DFT results

* MgSn5 (space group P-62m, No. 189): DFT-PBEsol density of states within about 0.2 eV of the Fermi energy 0.519 states/eV per atom
* CTe2Y4 (space group C2/m, No. 12): DFT-PBEsol (remark: doubtful: the average over energy may be far from the value at the Fermi level itself, and can even change the other way) density of states within about 0.2 eV of the Fermi energy 0.679 states/eV per atom
* Co7Nb2 (001) (space group C2/m, No. 12), 5.8 Å slab: HSE03 density of states within about 0.2 eV of the Fermi energy 0.593 states/eV per atom, spin polarisation of the electronic states near the Fermi level 3.83 %, largest on-site spin moment 2.119 μ_B
* Fe3Ni2Pt (110) (space group P4/mmm, No. 123), 7.3 Å slab: DFT (LDA) density of states within about 0.2 eV of the Fermi energy 1.127 states/eV per atom, largest on-site spin moment 3.072 μ_B
* HfPd4Sc3 (11-20) (space group R-3m, No. 166), 4.6 Å slab: DFT-HSE06 (remark: doubtful) density of states within about 0.2 eV of the Fermi energy 0.675 states/eV per atom
* Co4Ga3Ge (110) (space group P4/mmm, No. 123), 4.0 Å slab: HSE12 density of states within about 0.2 eV of the Fermi energy 0.127 states/eV per atom, spin polarisation of the electronic states near the Fermi level 53.11 %, largest on-site spin moment 1.819 μ_B
* S2Zr5 (001) (space group C2/c, No. 15), 6.4 Å slab: DFT (LDA) density of states within about 0.2 eV of the Fermi energy 0.885 states/eV per atom
* BiC4Y8 (110) (space group C2/m, No. 12), 10.4 Å slab: MVS density of states within about 0.2 eV of the Fermi energy 0.671 states/eV per atom